pyrite-type GeN₂, substitutional Bi on the Ge site, 1-in-8 replacement
functional: SOGGA11
ΔE_sub: 5.08 eV